Calculated properties

Crystal  Symmetry  System  Theory  Result
Al₃Ir  P6₃/mmc, No. 194  -  r²SCAN+rVV10  density of states within about 0.4 eV of the Fermi level 0.192 states/eV per atom
Ba3Fe2SnO9  P4/mmm  neutral Ba vacancy (site 1 of 2), 30-atom cell  r2SCAN  mean outward shift of the defect site's first shell of neighbours 0.055 Å; largest shift of a host atom 0.147 Å